Simulation summary

Calculations on the reaction TiCpN* → TiN* + (Cp)* on N/Ti-terminated TiN(100) with RPBE//rev-vdW-DF2 (remark: this method puts whole depositions too far uphill) yield a ΔEr (each adsorbed species calculated separately) of 1.84 eV. Calculations on the reaction SiHBr2* → SiBr2* + H* on Si-terminated TaSi2(10-12) with optB88-vdW//rev-vdW-DF2 (remark: not checked against measurements) yield a ΔEr (each adsorbed species calculated separately) of -0.11 eV. Calculations on the elementary step CH₃CH* + * → CH₃* + CH* on Ru(101̄1) with r²SCAN+rVV10//rev-vdW-DF2 (remark: not checked against measurements) yield a ΔEr (each adsorbed species calculated separately) of -1.09 eV. Calculations on the reaction SiClI2* → SiI2* + Cl* on Ni/Si-terminated NiSi(111) with optB88-vdW//rev-vdW-DF2 (remark: not checked against measurements; the surface itself rearranges; a bond is so stretched that an adsorbate may be little more than its pieces) yield a ΔEr (each adsorbed species calculated separately) of -0.63 eV. With r²SCAN+rVV10, we obtain for the reaction O-H* + Ru(EtCp)(NC4H4) → O-Ru(NC4H4)* + EtCpH (Ru(EtCp)(NC4H4) = (ethylcyclopentadienyl)(pyrrolyl)ruthenium) on amorphous SiO₂ with a methylated surface, used as a model of SiOCH, having 2.8 Si-CH₃ and 1.4 OH per square nanometer (1.45 nm² cell) (remark: not checked against measurements; one patch of a glass that a learned potential made; the slab may have a lower form) a final-state energy with products adsorbed, relative to reactants at infinite separation of 0.33 eV, an energy of the separated products relative to the separated reactants of 2.30 eV and an E_des of the gaseous product of 1.98 eV. Calculations on splitting of chemisorbed CNH₂ into adsorbed CNH and a hydrogen adatom on Si-terminated CoSi₂(111) with optB88-vdW//rev-vdW-DF2 (remark: not checked against measurements) yield a ΔEr (each adsorbed species calculated separately) of 0.17 eV. Calculations on SiO(ads) → O(ads) + Si(ads) on Mo(110) with 16.9 Si atoms per nm² preadsorbed (1.12 nm² cell) with optB88-vdW//rev-vdW-DF2 (remark: not checked against measurements; the surface itself rearranges; the layer rearranges into a higher form than its reference, and a lower one may exist) yield a ΔEr (each adsorbed species calculated separately) of -0.18 eV. With RPBE//rev-vdW-DF2, we obtain for IrF* → Ir* + F* on Ir(211) (remark: this method puts whole depositions too far uphill) a ΔEr (each adsorbed species calculated separately) of 0.52 eV.